Computed values

Compound; Space group; System; Functional; Remark; Result; experiment
α-Ti; P63/mmc; -; PBE; -; "lattice constant a 2.934 Å; cell length c 4.641 Å; mass density 4.595 g cm⁻³; average nearest-neighbour interatomic distance 2.873 Å; min. internuclear distance 2.873 Å"; a = 2.95, c = 4.681 Å (α (hcp), XRD), density 4.5 g/cm³ (298 K)
MnP-type nickel germanide(100) slab; -; 8.0 Å thick layer; PW91; doubtful: it includes the strain energy of another functional's geometry; surface energy γ 1.62 J m⁻²; -
PbSnCs₂I₆; P4/mmm, No. 123; -; PBEsol; -; formation energy referenced to the Pm-3m phases of CsSnI₃ and CsPbI₃ 0.841 meV per atom; -
ScSrSi₄; I-4m2, No. 119; -; PBEsol; -; enthalpy of formation -0.38 eV atom⁻¹; -
Pt₂HfS₆; C2/m, No. 12; -; PBE+D3(BJ); -; "lattice constant a 17.83 Å; b-axis length 3.576 Å; cell length c 5.460 Å; mass density 7.263 g cm⁻³; average nearest-neighbour interatomic distance 2.417 Å; interaxial angle β in the conventional cell 91.58 °"; -
SbSeI; Pnma; -; PBE+D3; -; enthalpy of formation -0.53 eV atom⁻¹; formation enthalpy -22.3 kcal/mol, or -0.322 eV/atom (vapour pressure measurement)
ordered Si₀.₅Sn₀.₅; Imm2, No. 44; point defect V_Sn⁰ (site 1 of 3), 30-atom supercell; PBE; -; theoretical HOMO-LUMO energy gap ΔEHL 0.000 eV; -
Si4CGe3; Amm2; neutral Si vacancy (next to 2 C), 32-atom cell, from the pure elements; PBEsol; -; formation energy 0.77 eV; -
rutile germanium dioxide(101) slab; P4₂/mnm, No. 136; 4.8 Å thick layer; PBE; -; electron affinity 5.45 eV; -
Al2InAs3; Cmc21; -; PBEsol; -; "mass density 4.449 g cm⁻³; average nearest-neighbour interatomic distance 2.484 Å; lattice constant a 12.29 Å; b-axis length 7.098 Å; cell length c 6.736 Å; average distance d_avg from In to the 4 nearest atoms 2.634 Å"; -
Mo₂WTa₂; I4mm, No. 107; -; EAM (force field); -; bulk modulus B 233 GPa; -
vacancy-ordered double perovskite cesium tellurium chloride; Fm-3m, No. 225; -; PBEsol; -; "lattice constant a 10.43 Å; mass density 3.552 g cm⁻³; average nearest-neighbour interatomic distance 2.798 Å; average Cl nearest-neighbor distance 2.545 Å"; a = 10.47 Å (K2PtCl6 type (J1_1)), density 3.49 g/cm³ (K2PtCl6 type, 298 K, pycnometry in toluene)
gallium antimonide; -; slab model of the (100) surface, film thickness ~11 Å; vdW-DF-cx; -; WF 4.24 eV; -
Mg₃CaSe₄; Pm-3m, No. 221; -; SevenNet-0 (machine-learned potential); -; "Voigt–Reuss–Hill shear modulus 30.00 GPa; E_Hill 77.95 GPa; maximum zone-centre phonon frequency ω_max of the modelled cell 233.9 1/cm; formation energy referenced to the Fm-3m phases of MgSe and CaSe 39.66 meV per atom; Poisson's ratio νH in the Hill approximation 0.299; vL (polycrystal) 5.141 km s⁻¹"; -
cesium(110) slab; Fm-3m, No. 225; 10.7 Å thick layer; PBE+D3(BJ); -; average DOS within approximately ±0.2 eV of the Fermi level 1.263 states/eV per atom; -
BaCdSbF; P4/nmm; -; PBE+D3; -; "theoretical largest eigenvalue gap in the neighborhood of the Fermi level 0.310 eV; theoretical HOMO-LUMO energy gap ΔEHL 0.310 eV"; -